{"compound": "NaSr5Mn6O18", "space_group": "P63, hexagonal", "method": "r2SCAN", "cell volume per atom [Å3/atom]": 12}
{"compound": "Co2ZrIn", "space_group": "Fm-3m, cubic", "method": "r2SCAN", "magnetization M [μB per atom]": 0.0}